| crystal | space group | system | functional | remark | result |
|---|---|---|---|---|---|
| tungsten disilicide | I4/mmm | diffusion of interstitial helium, at the highest saddle for diffusion within the (001) plane, He next to 2 Si | r2SCAN meta-GGA | rough, from a coarse k-mesh | relaxation volume 8.8 Å3 |
| amorphous Ga-Zn-O with Ga:Zn = 2:1 | - | O atom (bonded to 2 Ga and 1 Zn; 3.05 Å from the defect) at an O vacancy (charge +2; the missing O was bonded to 2 Ga and 1 Zn; nearest metals Zn at 2.6 Å, Zn at 3.0 Å, Ga at 3.1 Å, Ga at 3.2 Å and Ga at 3.6 Å) | r2SCAN meta-GGA | not checked against measurements; a learned potential made the glass; without the cell's charged background, about 0.2 eV higher per unit of positive charge; with the core hole its sign may differ | initial-state O 1s core-level binding energy shift relative to the O average in the defect-free film 0.25 eV; O 1s binding energy shift in the initial-state approximation, relative to the same atom without the defect -0.16 eV |
| a-InGaZnO4 obtained at a quenching rate of 3 K ps⁻¹ | - | O atom (bonded to 1 In and 2 Ga; 2.96 Å from the defect) at an O vacancy (charge 0; the missing O was bonded to 1 In, 1 Ga and 1 Zn; nearest metals Zn at 1.5 Å, In at 1.6 Å, Ga at 2.6 Å, Ga at 3.3 Å and In at 3.7 Å) | LAK on r2SCAN geometries | such values missed their lab check; a learned potential made the glass; the sign means little, as η is near 1 | nuclear quadrupole coupling constant C_Q of ¹⁷O -4.11 MHz |
| intermediate of the gas-phase protolysis TaI5 + (CH3)2NNH2 → Ta(CH3N(CH3)NH)I4 + HI | - | singlet, whose only reacting bonds are the old H-N and the new Ta-N | r2SCAN-D4//ωB97X-D3(BJ) | not checked against measurements | H_rel (298 K, separated reactants as zero) -43.1 kJ mol⁻¹ |
| perovskite BaZrO3 with 1 In for Zr and 1 Nb for Zr in 8 formula units | - | lowest arrangement found, stress-free, space group P-1, pseudocubic axes a ≤ b ≤ c | PBEsol on r2SCAN+rVV10 geometries | not checked against measurements; its symmetry isn't settled | mean Nb Born charge Z* parallel to a 7.38 e; average Born effective charge of Nb along the b axis 7.38 e; ⟨Z*cc⟩ of Nb 6.66 e; mean In Born charge Z* parallel to a 3.82 e; average Born effective charge of In along the b axis 3.83 e; ⟨Z*cc⟩ of In 4.18 e |
| amorphous Ga-Zn oxide (Ga:Zn = 1:5) | - | Zn atom (bonded to 4 O; 3.62 Å from the defect) at an O vacancy holding one H (charge -1; as H on metal; the missing O was bonded to 2 Ga and 1 Zn; nearest metals Ga at 1.4 Å, Ga at 1.6 Å, Zn at 1.7 Å, Zn at 3.2 Å and Zn at 3.3 Å) | LAK on r2SCAN geometries | such values missed their lab check; a learned potential made the glass; it may ionize in a larger cell; metals trap two of the electrons, and in HSE06 such forms are almost never as stable as charge +1 | ⁶⁷Zn quadrupole coupling C_Q (eQV_zz/h) 22.4 MHz |
| pristine (111) facet of Ni | - | ordered monolayer of the phosphonic acid C12H24F3O3P (R-PO(OH)2 → RPO3H* + ½ H2, R = 12,12,12-trifluorododecyl), 3.21 molecules per nm², 1 per cell | rev-vdW-DF2 | - | n(gauche) for the tail bonds 0 per cell; mean number of surface anchoring bonds 2 per molecule; mean bonding distance between oxygen in the molecule and nickel in the surface 1.97 angstrom |
| C-type yttrium oxide | - | aluminum atom occupying an yttrium lattice site neighboring a calcium atom occupying an yttrium lattice site (Al(Y)–Ca(Y)), charge 0, spin 1/2, on the Y site with 6 O at a mean 2.28 Å and the Y site with 6 O at a mean 2.28 Å, about C1 symmetry, nucleus: Al with 4 O at 1.83 to 1.88 Å, part of the defect, 2.86 Å from the atom with the most spin | r2SCAN on HSE06 geometries | a lower, rearranged state exists; the isotropic part lacks core polarization | isotropic hyperfine parameter a for ²⁷Al -7.18 MHz; ²⁷Al dipolar hyperfine coupling b (A∥ = a_iso + 2b) 0.37 MHz |